Relaxed structures from a DFT study of these cases:
- a Si dangling bond (backed by two O and one Si) with added O near the interface of SiO2 on Si(001) (model 2)
- a Si dangling bond (backed by two O and one Si) near the interface of SiO2 on Si(001) (model 2)

They can include metastable forms and reference structures, such as a clean host or a free molecule. Learned potentials proposed many of the starting structures, and made any amorphous part.

A periodic cell (H5O85Si167, net moment 1 μB), relaxed in r2SCAN:
257
Lattice="12.1738 0 0 0 12.1738 0 0.0833 -0.0539 29.9199" pbc="T T T"
H 12.096 8.196 0.067
Si 9.042 6.944 0.201
Si 7.002 10.738 0.57
Si 4.091 5.239 0.654
O 7.826 7.924 0.664
Si 0.894 0.405 0.853
O 8.586 5.565 0.92
O 3.859 6.792 1.043
H 3.497 1.219 1.127
Si 10.045 2.994 1.085
Si 11.139 7.744 1.091
O 2.017 11.416 1.132
Si 4.882 1.749 1.221
Si 0.008 4.076 1.218
Si 10.877 11.629 1.278
O 2.975 9.087 1.872
Si 7.298 8.822 1.951
Si 6.123 0.049 2.223
Si 8.719 4.576 2.221
Si 1.114 2.324 2.319
Si 4.721 3.751 2.362
Si 3.527 7.636 2.402
Si 2.494 10.55 2.439
Si 9.899 1.143 2.491
Si 12.037 6.051 2.455
Si 10.968 9.634 2.472
Si 6.728 4.249 3.527
Si 5.573 7.974 3.505
Si 7.912 0.642 3.642
Si 9.014 9.159 3.629
Si 4.334 11.475 3.612
Si 2.95 2.988 3.681
Si 1.785 6.653 3.69
Si 10.26 5.435 3.815
Si 0.623 10.198 3.819
Si 11.626 1.795 3.887
Si 6.125 6.098 4.893
Si 3.67 1.141 4.971
Si 7.298 2.457 4.991
Si 2.385 4.819 5.046
Si 9.63 7.321 5.046
Si 4.93 9.689 5.01
Si 8.48 10.967 5.019
Si 0.038 12.078 5.124
Si 10.959 3.638 5.162
Si 1.217 8.404 5.157
Si 5.484 1.793 6.348
Si 4.291 5.444 6.303
Si 1.89 0.529 6.407
Si 9.103 3.006 6.428
Si 7.852 6.666 6.407
Si 11.5 7.854 6.424
Si 3.1 9.057 6.395
Si 6.698 10.321 6.404
Si 10.33 11.503 6.401
Si 0.615 4.241 6.48
Si 4.882 3.62 7.711
Si 3.688 7.234 7.738
Si 6.097 12.146 7.736
Si 9.739 1.16 7.755
Si 1.25 2.361 7.757
Si 8.5 4.839 7.774
Si 12.148 6.059 7.81
Si 7.277 8.491 7.771
Si 10.936 9.689 7.777
Si 2.484 10.884 7.761
Si 7.928 0.537 9.104
Si 11.591 1.736 9.107
Si 3.071 2.983 9.101
Si 6.685 4.206 9.127
Si 1.846 6.669 9.108
Si 5.467 7.868 9.139
Si 9.113 9.069 9.125
Si 0.627 10.292 9.1
Si 4.296 11.518 9.113
Si 10.335 5.421 9.152
Si 2.454 4.818 10.435
Si 3.674 1.146 10.478
Si 7.299 2.341 10.456
Si 10.975 3.559 10.457
Si 6.096 6.048 10.489
Si 9.737 7.265 10.494
Si 1.247 8.494 10.482
Si 4.876 9.709 10.495
Si 8.543 10.9 10.485
Si 12.202 12.09 10.499
Si 5.493 1.73 11.848
Si 9.143 2.916 11.784
Si 0.643 4.187 11.79
Si 4.262 5.411 11.819
Si 11.58 7.891 11.825
Si 6.715 10.316 11.832
Si 1.871 0.501 11.863
Si 7.921 6.662 11.858
Si 3.05 9.129 11.869
Si 10.384 11.446 11.867
Si 1.31 2.373 13.144
Si 8.512 4.743 13.098
Si 12.158 6.024 13.098
Si 3.659 7.259 13.137
Si 9.751 1.106 13.178
Si 4.907 3.577 13.169
Si 7.369 8.545 13.205
Si 11.021 9.653 13.307
Si 6.056 12.078 13.251
Si 2.429 10.887 13.352
Si 11.647 1.741 14.423
Si 10.316 5.38 14.412
Si 1.781 6.682 14.424
Si 6.738 4.159 14.525
Si 5.519 7.878 14.46
Si 7.906 0.518 14.551
Si 3.142 2.926 14.55
Si 9.167 9.104 14.688
Si 4.278 11.449 14.726
Si 0.612 10.281 14.8
Si 11.05 3.571 15.714
Si 2.576 4.895 15.678
Si 6.381 6.118 15.752
Si 9.422 7.028 15.833
Si 7.408 2.371 15.913
Si 12.196 0.122 16.02
Si 4.828 9.497 16.032
Si 8.614 11.019 16.048
Si 3.764 1.173 16.06
Si 1.116 8.277 16.068
O 7.914 6.479 16.382
Si 7.03 9.469 16.84
Si 0.668 4.395 16.969
Si 4.298 5.89 16.981
Si 9.407 2.684 17.125
Si 10.134 0.364 17.207
Si 11.395 7.151 17.235
Si 3.241 8.104 17.276
Si 1.846 0.839 17.388
Si 5.702 1.726 17.392
O 12.168 5.759 17.606
O 6.25 0.434 18.289
H 2.132 11.862 18.285
O 5.418 3.036 18.351
O 9.247 3.59 18.523
Si 1.562 2.942 18.553
Si 4.416 4.289 18.694
O 10.911 7.599 18.722
O 10.451 10.123 18.832
O 3.012 8.434 18.867
O 2.986 3.594 19.046
Si 7.116 8.734 19.074
Si 10.532 11.672 19.298
O 6.215 7.467 19.576
Si 10.191 8.734 19.595
O 6.409 10.121 19.56
Si 5.984 11.685 19.611
O 8.592 8.508 19.738
O 4.397 11.773 19.83
O 0.65 2.851 19.891
O 12.01 11.947 19.925
O 4.993 5.083 19.985
Si 9.012 3.383 20.116
O 8.14 2.046 20.264
Si 2.896 8.356 20.479
O 9.419 11.918 20.463
Si 5.396 6.517 20.629
O 6.785 0.032 20.912
O 10.411 3.113 20.865
O 8.242 4.581 20.893
O 1.397 7.932 20.925
O 2.221 0.222 21.001
O 4.041 7.332 21.041
O 10.967 8.811 21.004
Si 8.25 0.673 21.102
O 3.09 9.837 21.064
Si 3.487 11.39 21.103
Si 11.953 2.865 21.238
Si 0.637 0.09 21.298
Si 12.166 7.999 21.734
O 11.636 6.48 21.841
O 12.183 1.428 21.948
O 6.332 6.074 21.891
Si 7.338 4.836 22.235
O 0.21 3.992 22.284
O 0.55 11.058 22.336
O 4.368 11.565 22.431
H 8.531 0.868 22.524
O 6.587 3.442 22.651
Si 11.994 5.391 22.965
O 0.133 8.695 23.202
O 8.241 5.221 23.53
Si 12.182 10.259 23.611
O 4.974 1.585 23.668
O 1.11 5.917 23.76
O 10.658 10.754 23.834
Si 4.543 0.048 23.882
Si 6.104 2.677 24.008
O 10.794 5.314 24.022
Si 9.396 4.81 24.598
O 3.106 12.072 24.611
O 7.311 1.905 24.779
O 9.535 3.2 24.755
O 8.152 10.671 24.789
O 5.663 11.472 24.758
O 5.584 6.384 24.945
O 0.932 10.574 24.912
O 5.456 3.78 24.982
O 3.207 5.257 24.995
O 6.259 8.92 24.974
Si 9.672 11.114 25.061
Si 1.627 5.45 25.203
O 9.623 0.558 25.255
Si 8.795 1.941 25.442
Si 6.687 10.418 25.401
Si 4.719 5.117 25.461
O 0.953 4.009 25.584
Si 2.341 11.042 25.581
Si 5.994 7.628 25.891
O 3.263 9.754 25.919
O 9.144 5.507 26.04
O 1.27 6.638 26.248
O 10.243 10.188 26.256
O 2.888 2.492 26.527
Si 1.351 2.938 26.746
O 7.32 7.273 26.747
O 0.423 1.581 26.822
O 4.784 7.909 26.926
O 8.696 2.231 27.028
O 6.678 10.51 27.036
O 2.093 11.751 27.006
O 4.714 5.138 27.079
H 3.588 2.643 27.172
Si 8.233 6.046 27.264
Si 3.688 9.019 27.311
O 11.987 8.531 27.518
Si 1.06 7.456 27.63
Si 11.076 9.891 27.598
Si 0.827 0.268 27.719
O 7.281 4.813 27.738
O 11.918 11.253 27.878
O 2.386 8.332 27.974
O 5.413 2.902 28.062
O 1.117 3.731 28.119
Si 5.748 4.496 28.126
O 5.502 0.284 28.276
O 4.402 10.053 28.346
Si 5.821 10.857 28.395
O 9.225 0.148 28.509
Si 8.834 1.721 28.541
O 9.119 6.594 28.511
O 0.889 6.299 28.772
O 9.958 9.781 28.789
Si 5.839 1.673 29.047
O 1.178 0.796 29.211
O 7.428 1.841 29.324
Si 1.286 4.794 29.301
O 9.861 2.634 29.392
O 5.465 5.113 29.585
Si 9.351 11.095 29.605
O 2.858 4.716 29.748

A periodic cell (H5O85Si167, charge -1), relaxed in r2SCAN:
257
Lattice="12.1738 0 0 0 12.1738 0 0.0833 -0.0539 29.9199" pbc="T T T"
H 12.104 8.203 0.062
Si 9.049 6.954 0.194
Si 7.007 10.749 0.554
Si 4.095 5.246 0.664
O 7.833 7.934 0.658
Si 0.907 0.411 0.836
O 8.593 5.575 0.913
O 3.855 6.8 1.047
H 3.513 1.229 1.112
Si 10.047 3.002 1.077
Si 11.144 7.755 1.086
O 2.025 11.422 1.133
Si 4.897 1.761 1.215
Si 0.011 4.087 1.218
Si 10.886 11.639 1.263
Si 7.301 8.837 1.942
O 2.976 9.097 1.873
Si 6.13 0.056 2.216
Si 8.723 4.587 2.215
Si 1.117 2.331 2.309
Si 4.723 3.756 2.367
Si 3.529 7.647 2.405
Si 2.498 10.56 2.443
Si 9.903 1.15 2.48
Si 12.04 6.064 2.453
Si 10.973 9.649 2.465
Si 6.731 4.263 3.523
Si 5.576 7.989 3.501
Si 7.916 0.654 3.637
Si 9.016 9.177 3.622
Si 4.338 11.488 3.61
Si 2.948 2.996 3.679
Si 1.786 6.667 3.691
Si 10.261 5.45 3.81
Si 0.625 10.213 3.819
Si 11.628 1.805 3.878
Si 6.127 6.112 4.888
Si 3.668 1.152 4.971
Si 7.299 2.47 4.987
Si 2.385 4.831 5.041
Si 9.631 7.337 5.04
Si 4.931 9.704 5.009
Si 8.48 10.983 5.017
Si 0.037 12.093 5.123
Si 10.96 3.651 5.154
Si 1.217 8.42 5.158
Si 5.48 1.811 6.344
Si 4.291 5.458 6.295
Si 1.886 0.545 6.409
Si 9.103 3.023 6.422
Si 7.853 6.685 6.401
Si 11.5 7.872 6.423
Si 3.1 9.075 6.396
Si 6.696 10.341 6.404
Si 10.328 11.522 6.401
Si 0.613 4.257 6.474
Si 6.09 -0.007 7.735
Si 4.876 3.637 7.708
Si 3.688 7.247 7.731
Si 9.737 1.181 7.754
Si 1.246 2.382 7.758
Si 8.498 4.857 7.766
Si 12.148 6.074 7.807
Si 7.276 8.508 7.766
Si 10.934 9.707 7.776
Si 2.481 10.902 7.764
Si 7.922 0.564 9.099
Si 11.586 1.765 9.11
Si 3.063 3.008 9.105
Si 6.681 4.225 9.119
Si 10.332 5.437 9.144
Si 1.85 6.684 9.104
Si 5.465 7.884 9.132
Si 9.109 9.088 9.122
Si 0.623 10.311 9.104
Si 4.288 11.547 9.117
Si 2.446 4.84 10.447
Si 3.667 1.179 10.49
Si 7.294 2.368 10.455
Si 10.963 3.586 10.466
Si 6.087 6.061 10.484
Si 9.73 7.278 10.485
Si 1.248 8.506 10.477
Si 4.87 9.727 10.482
Si 8.535 10.925 10.473
Si 0.029 12.12 10.495
Si 9.129 2.942 11.796
Si 0.626 4.22 11.805
Si 4.257 5.435 11.829
Si 7.917 6.662 11.847
Si 11.579 7.892 11.812
Si 6.705 10.34 11.816
Si 10.377 11.482 11.848
Si 1.858 0.544 11.877
Si 5.492 1.768 11.854
Si 3.044 9.164 11.864
Si 8.489 4.76 13.127
Si 12.125 6.042 13.134
Si 3.639 7.293 13.134
Si 9.734 1.126 13.18
Si 1.288 2.417 13.169
Si 4.914 3.612 13.194
Si 7.364 8.552 13.162
Si 6.046 12.101 13.234
Si 11.048 9.683 13.25
Si 2.441 10.928 13.352
Si 11.615 1.772 14.443
Si 1.757 6.733 14.434
Si 5.513 7.898 14.423
Si 7.9 0.486 14.54
Si 10.287 5.359 14.47
Si 3.135 2.967 14.56
Si 6.738 4.175 14.588
Si 9.217 9.075 14.57
Si 4.287 11.5 14.733
Si 0.608 10.318 14.771
Si 2.562 4.949 15.673
Si 10.982 3.544 15.81
Si 6.34 6.18 15.775
Si 9.406 7.07 15.826
Si 7.372 2.311 15.921
Si 8.624 10.899 15.938
Si 12.191 0.133 16.004
Si 4.865 9.527 15.98
Si 3.766 1.23 16.078
Si 1.09 8.348 16.07
O 7.855 6.663 16.372
Si 0.66 4.404 16.949
Si 4.196 6.114 16.964
Si 10.114 0.234 17.152
Si 9.334 2.521 17.188
Si 11.386 7.184 17.235
Si 6.849 9.974 17.213
Si 3.214 8.277 17.259
Si 1.835 0.866 17.373
Si 5.612 1.991 17.465
O 12.172 5.789 17.541
O 5.364 3.577 17.819
O 6.447 11.431 17.859
H 2.129 11.888 18.266
Si 1.573 2.979 18.546
Si 4.326 4.524 18.621
O 9.032 3.175 18.685
O 10.93 7.539 18.751
O 10.51 10.047 18.804
O 5.887 1.324 18.892
O 3.053 8.578 18.872
O 3.015 3.627 18.996
Si 7.108 8.831 19.307
Si 10.509 11.601 19.277
Si 6.129 11.842 19.43
O 6.25 7.457 19.602
Si 10.211 8.689 19.611
O 4.515 11.643 19.748
O 8.635 8.438 19.782
O 0.676 2.915 19.894
O 11.975 11.936 19.924
O 4.984 5.107 19.979
O 6.518 10.118 20.056
Si 8.924 3.125 20.31
O 9.347 11.809 20.38
Si 2.951 8.409 20.485
Si 5.415 6.527 20.635
O 2.278 0.137 20.898
Si 7.881 0.26 20.857
O 8.089 1.881 20.853
O 10.429 3 20.877
O 1.439 7.977 20.893
O 8.226 4.449 20.96
O 4.048 7.331 21.027
O 11.004 8.799 21.012
Si 3.617 11.38 21.027
Si 0.702 0.047 21.246
Si 11.975 2.828 21.239
O 3.187 9.833 21.182
Si 12.218 7.995 21.713
O 11.715 6.464 21.809
O 0.145 1.405 21.924
O 6.343 6.066 21.898
O 0.175 3.956 22.313
Si 7.31 4.807 22.261
O 0.59 11.036 22.313
O 4.492 11.72 22.344
H 7.744 12.028 22.279
O 6.475 3.486 22.723
Si 12.005 5.381 22.954
O 0.172 8.672 23.195
O 8.221 5.197 23.559
Si 12.203 10.242 23.577
O 4.932 1.622 23.807
O 1.126 5.881 23.763
O 10.673 10.729 23.805
Si 4.562 0.059 23.853
O 10.786 5.362 23.999
Si 6.094 2.692 24.078
O 3.108 11.991 24.525
Si 9.409 4.81 24.59
O 9.587 3.203 24.744
O 5.672 11.464 24.735
O 7.348 1.909 24.764
O 8.172 10.66 24.807
O 0.924 10.552 24.904
O 3.215 5.203 25.022
O 5.562 6.392 24.961
O 6.269 8.919 24.971
Si 9.697 11.108 25.032
O 5.51 3.779 25.12
O 9.654 0.553 25.221
Si 1.636 5.427 25.207
Si 8.834 1.941 25.413
Si 6.695 10.42 25.386
Si 4.726 5.118 25.506
Si 2.345 11.012 25.541
O 0.945 3.998 25.604
Si 6.005 7.633 25.892
O 3.26 9.727 25.913
O 9.166 5.487 26.049
O 1.293 6.626 26.247
O 10.279 10.2 26.241
O 2.88 2.454 26.557
O 7.34 7.268 26.729
O 0.419 1.572 26.827
Si 1.348 2.925 26.759
O 8.737 2.229 27.005
O 4.818 7.931 26.952
O 6.669 10.521 27.025
O 2.111 11.754 26.957
O 4.706 5.184 27.127
H 3.598 2.677 27.158
Si 8.249 6.043 27.257
Si 3.696 9.022 27.313
O 12 8.521 27.511
Si 1.075 7.449 27.624
Si 11.098 9.888 27.583
Si 0.855 0.254 27.701
O 7.286 4.825 27.752
O 11.955 11.235 27.886
O 2.4 8.322 27.98
O 5.408 2.927 28.073
O 1.121 3.718 28.135
Si 5.753 4.519 28.146
O 5.499 0.302 28.269
O 4.391 10.077 28.343
Si 5.815 10.873 28.381
O 9.244 0.153 28.496
Si 8.852 1.726 28.519
O 9.13 6.602 28.506
O 0.896 6.295 28.769
O 9.971 9.785 28.772
Si 5.847 1.688 29.037
O 1.217 0.782 29.193
O 7.44 1.849 29.293
Si 1.294 4.793 29.304
O 9.869 2.641 29.384
O 5.483 5.121 29.613
Si 9.363 11.098 29.588
O 2.868 4.72 29.751

A periodic cell (H5O85Si167, charge -1), relaxed in r2SCAN:
257
Lattice="12.1738 0 0 0 12.1738 0 0.0833 -0.0539 29.9199" pbc="T T T"
H 12.084 8.182 0.058
Si 9.038 6.938 0.21
Si 7.008 10.736 0.578
Si 4.088 5.234 0.654
O 7.819 7.916 0.668
Si 0.891 0.404 0.859
O 8.584 5.556 0.921
O 3.855 6.787 1.04
H 3.505 1.215 1.101
Si 10.052 2.993 1.104
Si 11.135 7.739 1.094
O 2.015 11.413 1.129
Si 4.889 1.746 1.209
Si 0.013 4.079 1.224
Si 10.876 11.626 1.278
O 2.973 9.084 1.863
Si 7.296 8.817 1.958
Si 6.122 0.048 2.224
Si 8.719 4.573 2.229
Si 1.115 2.323 2.323
Si 4.72 3.743 2.358
Si 3.525 7.634 2.4
Si 2.492 10.545 2.437
Si 9.899 1.137 2.497
Si 12.037 6.051 2.461
Si 10.966 9.631 2.472
Si 6.725 4.245 3.527
Si 5.568 7.971 3.505
Si 7.91 0.638 3.646
Si 9.013 9.155 3.631
Si 4.331 11.47 3.61
Si 2.952 2.982 3.683
Si 1.786 6.652 3.692
Si 10.259 5.434 3.819
Si 0.622 10.195 3.817
Si 11.627 1.791 3.891
Si 6.121 6.094 4.892
Si 3.668 1.134 4.973
Si 7.294 2.453 4.994
Si 2.384 4.816 5.045
Si 9.626 7.317 5.05
Si 4.926 9.687 5.011
Si 8.476 10.963 5.021
Si 0.037 12.073 5.125
Si 10.956 3.634 5.164
Si 1.214 8.402 5.158
Si 4.289 5.439 6.302
Si 1.887 0.522 6.408
Si 5.48 1.786 6.35
Si 9.099 3.002 6.429
Si 7.846 6.663 6.408
Si 11.497 7.852 6.425
Si 3.097 9.053 6.396
Si 6.694 10.318 6.406
Si 10.327 11.499 6.4
Si 0.614 4.236 6.48
Si 4.877 3.613 7.71
Si 3.686 7.23 7.736
Si 6.092 12.14 7.741
Si 9.734 1.154 7.754
Si 1.246 2.355 7.755
Si 8.493 4.834 7.773
Si 12.143 6.054 7.807
Si 7.273 8.488 7.773
Si 10.932 9.686 7.777
Si 2.478 10.878 7.764
Si 7.925 0.53 9.108
Si 11.586 1.728 9.104
Si 3.066 2.976 9.101
Si 6.679 4.199 9.127
Si 10.327 5.42 9.148
Si 1.843 6.666 9.102
Si 5.462 7.866 9.139
Si 9.108 9.069 9.127
Si 0.622 10.285 9.104
Si 4.289 11.51 9.116
Si 10.963 3.553 10.446
Si 2.446 4.814 10.427
Si 3.666 1.138 10.481
Si 7.294 2.335 10.459
Si 6.092 6.042 10.484
Si 9.734 7.266 10.492
Si 1.243 8.483 10.482
Si 4.872 9.704 10.501
Si 8.538 10.896 10.493
Si 12.187 12.082 10.501
Si 5.49 1.712 11.85
Si 9.14 2.909 11.787
Si 0.628 4.186 11.773
Si 4.253 5.412 11.807
Si 7.913 6.669 11.849
Si 11.574 7.896 11.826
Si 6.712 10.303 11.84
Si 1.857 0.49 11.861
Si 3.044 9.118 11.869
Si 10.381 11.43 11.878
Si 1.282 2.372 13.126
Si 4.899 3.573 13.145
Si 8.513 4.751 13.083
Si 12.142 6.018 13.087
Si 3.672 7.254 13.141
Si 9.743 1.095 13.183
Si 7.362 8.535 13.215
Si 10.976 9.629 13.327
Si 2.419 10.876 13.349
Si 6.056 12.066 13.264
Si 11.633 1.743 14.433
Si 10.311 5.38 14.413
Si 1.771 6.681 14.398
Si 3.115 2.936 14.509
Si 6.727 4.176 14.488
Si 5.522 7.897 14.493
Si 7.912 0.502 14.569
Si 4.264 11.43 14.727
Si 9.106 9.087 14.756
Si 0.593 10.273 14.785
Si 11.02 3.571 15.73
Si 2.559 4.894 15.654
Si 6.391 6.113 15.75
Si 7.404 2.395 15.865
Si 9.4 7.004 15.853
Si 12.197 0.115 16.017
Si 3.732 1.188 15.999
Si 1.1 8.267 16.046
Si 4.843 9.509 16.071
Si 8.605 11.008 16.087
O 7.947 6.318 16.391
Si 7.109 9.278 16.727
Si 4.289 5.882 16.948
Si 0.657 4.399 16.956
Si 9.377 2.658 17.142
Si 10.133 0.37 17.193
Si 11.384 7.149 17.228
Si 3.23 8.096 17.233
Si 5.667 1.748 17.286
Si 1.849 0.857 17.374
O 12.166 5.761 17.609
O 6.219 0.402 18.081
O 5.379 3.013 18.308
H 2.171 11.888 18.275
Si 1.55 2.96 18.548
O 9.169 3.458 18.596
Si 4.406 4.287 18.665
O 10.934 7.617 18.724
O 2.969 8.361 18.836
O 10.526 10.147 18.825
Si 7.136 8.768 19.031
O 2.969 3.619 19.062
Si 10.539 11.699 19.292
Si 6.181 11.758 19.507
O 6.259 7.483 19.57
Si 10.22 8.766 19.582
O 6.42 10.141 19.584
O 8.619 8.569 19.728
O 0.608 2.88 19.872
O 5.034 5.079 19.939
O 4.638 11.993 19.958
O 11.999 11.983 19.975
Si 8.948 3.226 20.185
O 7.937 1.995 20.401
Si 2.963 8.375 20.444
O 9.365 11.919 20.409
Si 5.436 6.513 20.589
Si 7.922 0.425 20.786
O 10.356 2.823 20.866
O 3.309 9.87 20.914
O 2.303 0.172 20.958
O 8.31 4.501 20.97
O 4.072 7.315 21.013
O 1.468 8.06 20.995
O 10.998 8.848 21
Si 3.637 11.428 21.08
Si 11.922 2.804 21.224
Si 0.721 0.08 21.296
Si 12.201 8.053 21.735
O 11.694 6.524 21.809
O 6.366 6.058 21.857
O 0.172 1.436 21.98
O 12.226 3.998 22.242
Si 7.346 4.818 22.25
O 0.627 11.05 22.347
O 7.714 0.334 22.402
O 4.419 11.532 22.486
O 6.562 3.452 22.68
Si 11.965 5.413 22.932
H 7.836 11.673 22.864
O 0.116 8.712 23.23
O 8.21 5.228 23.569
Si 12.203 10.283 23.614
O 4.976 1.586 23.718
O 1.11 5.859 23.731
O 10.682 10.804 23.827
Si 4.563 0.048 23.921
Si 6.11 2.681 24.035
O 10.767 5.398 24.001
Si 9.4 4.832 24.598
O 3.116 12.079 24.633
O 9.572 3.222 24.741
O 7.317 1.959 24.849
O 8.163 10.695 24.758
O 5.674 11.478 24.82
O 5.57 6.394 24.938
O 0.931 10.591 24.934
O 5.44 3.784 25.003
O 3.194 5.262 25.013
O 6.294 8.923 24.981
Si 9.692 11.142 25.057
Si 1.61 5.437 25.19
O 9.628 0.577 25.263
Si 8.821 1.976 25.447
Si 6.712 10.419 25.425
Si 4.71 5.125 25.466
O 0.942 3.998 25.59
Si 2.347 11.048 25.594
Si 6.004 7.625 25.886
O 3.268 9.754 25.914
O 9.163 5.5 26.058
O 1.239 6.638 26.221
O 10.239 10.194 26.246
O 2.884 2.483 26.543
O 7.325 7.258 26.741
O 0.427 1.571 26.821
Si 1.347 2.932 26.752
O 4.798 7.918 26.922
O 8.768 2.267 27.036
O 2.103 11.743 27.028
O 4.717 5.156 27.086
O 6.727 10.495 27.058
H 3.593 2.666 27.17
Si 8.239 6.036 27.271
Si 3.695 9.02 27.304
O 11.985 8.533 27.509
Si 1.056 7.452 27.61
Si 11.074 9.893 27.59
Si 0.83 0.264 27.725
O 7.282 4.807 27.741
O 11.916 11.252 27.872
O 2.389 8.322 27.952
O 5.403 2.904 28.055
O 1.104 3.723 28.125
Si 5.746 4.497 28.126
O 5.529 0.281 28.264
O 4.416 10.056 28.334
Si 5.841 10.852 28.403
O 9.225 0.155 28.509
Si 8.856 1.735 28.542
O 9.116 6.592 28.519
O 0.892 6.295 28.753
O 9.952 9.786 28.777
Si 5.849 1.675 29.035
O 1.171 0.796 29.216
O 7.436 1.867 29.3
Si 1.283 4.793 29.3
O 9.879 2.632 29.41
O 5.466 5.107 29.587
Si 9.351 11.1 29.603
O 2.859 4.716 29.737
